Calculated properties

[r2SCAN+rVV10] Ba2AgGaS4 [P2_1/c, No. 14]: C46 = 0.6 GPa
[r2SCAN+U] kieserite-type FeSO4·H2O: C44 = 24.3 GPa, C55 = 32.9 GPa, C66 = 27.9 GPa, C15 = -24.9 GPa, C25 = -5.0 GPa, C35 = -3.0 GPa
[r2SCAN+rVV10] (NH4)2Mo4O13 [P-1, No. 2]: C45 = -1.0 GPa, C46 = 4.6 GPa, C56 = -4.3 GPa
[r2SCAN] BaAg2Ta2O7 [I4/mmm]: C11 = 323 GPa, C12 = 121 GPa, C13 = 101 GPa, C33 = 196 GPa, C44 = 39.5 GPa, C66 = 82.8 GPa
[r2SCAN] FeIr8 [I4/mmm, No. 139]: C11 = 641 GPa, C12 = 154 GPa, C13 = 237 GPa, C33 = 555 GPa, C44 = 242 GPa, C66 = 156 GPa
[r2SCAN] Pb2P2O7 [P-1]: C11 = 122 GPa, C12 = 18.3 GPa, C13 = 34.9 GPa, C22 = 106 GPa, C23 = 28.6 GPa, C33 = 107 GPa
[r2SCAN+rVV10] K2RuONBr5 [Pnma]: C11 = 24.4 GPa, C12 = 12.1 GPa, C13 = 11.8 GPa, C22 = 38.7 GPa, C23 = 14.0 GPa, C33 = 26.6 GPa
[r2SCAN] TiCoIr2 [P4/mmm, No. 123]: C11 = 344 GPa, C12 = 194 GPa, C13 = 217 GPa, C33 = 359 GPa, C44 = 170 GPa, C66 = 208 GPa
[r2SCAN+U+rVV10] ZnMn3O10 [P-1, No. 2]: C45 = -0.5 GPa, C46 = 2.1 GPa, C56 = 1.6 GPa
[r2SCAN] Ti3CO [C2/c, No. 15]: C11 = 334 GPa, C12 = 127 GPa, C13 = 110 GPa, C22 = 332 GPa, C23 = 114 GPa, C33 = 319 GPa
[r2SCAN] Hf4AlGe [I422, No. 97]: C11 = 214 GPa, C12 = 88.9 GPa, C13 = 77.0 GPa, C33 = 258 GPa, C44 = 106 GPa, C66 = 77.0 GPa
[r2SCAN] SrMg2(AsO4)2 [P-1, No. 2]: C44 = 47.6 GPa, C55 = 48.2 GPa, C66 = 45.5 GPa, C14 = 9.5 GPa, C15 = 8.8 GPa, C16 = 7.2 GPa
[r2SCAN] ErPtZn [Pnma]: C11 = 162 GPa, C12 = 113 GPa, C13 = 76.1 GPa, C22 = 142 GPa, C23 = 114 GPa, C33 = 168 GPa
[r2SCAN+rVV10] BaTa3Se6 [P6_3/mcm, No. 193]: C11 = 134 GPa, C12 = 36.8 GPa, C13 = 25.6 GPa, C33 = 95.7 GPa, C44 = 20.4 GPa
[r2SCAN] YMg3Zn [P2_1/m, No. 11]: C11 = 85.2 GPa, C12 = 43.6 GPa, C13 = 19.5 GPa, C22 = 51.4 GPa, C23 = 44.3 GPa, C33 = 84.4 GPa
[r2SCAN] PbZrS3 [Pnma, No. 62]: C44 = 13.9 GPa, C55 = 16.2 GPa, C66 = 28.6 GPa
[r2SCAN+rVV10] Sr2CaIn2Sb4 [C2/m, No. 12]: C46 = -1.6 GPa
[r2SCAN] Ca2Y2Rh3 [R-3m, No. 166]: C11 = 105 GPa, C12 = 50.9 GPa, C13 = 50.2 GPa, C33 = 64.1 GPa, C44 = 38.6 GPa, C14 = 15.3 GPa
[r2SCAN] ordered Hf1.5Zr0.5Pd [P4mm, No. 99]: C11 = 230 GPa, C12 = 88.0 GPa, C13 = 117 GPa, C33 = 160 GPa, C44 = 71.0 GPa, C66 = 58.2 GPa
[r2SCAN] CaCu2Ga5 [Immm]: C44 = 40.9 GPa, C55 = 31.9 GPa, C66 = 46.4 GPa
[r2SCAN+rVV10] La5GeBi4 [I4/m, No. 87]: C16 = 18.7 GPa
[r2SCAN] Cu5Zn4Ga [P4/mmm, No. 123]: C11 = 138 GPa, C12 = 129 GPa, C13 = 130 GPa, C33 = 138 GPa, C44 = 89.0 GPa, C66 = 92.4 GPa
[r2SCAN] TiMo5 [Cmmm, No. 65]: C44 = 86.8 GPa, C55 = 151 GPa, C66 = 92.3 GPa
[r2SCAN] Mg6In8Ga [R-3, No. 148]: C15 = 2.4 GPa